First-principles data

compound, case, functional, shortest Rh(adsorbate)–Rh(surface) bond length [Å], minimum adsorbate–surface C–Rh distance [Å], length of the longest Rh-C bond within the adsorbed species [Å], max. C-C bond length (adsorbate) [Å]
Rh(chd) adsorbed on Rh(100), "chd: 1,3-cyclohexadiene", rev-vdW-DF2, 2.48, 2.15, 2.17, 1.54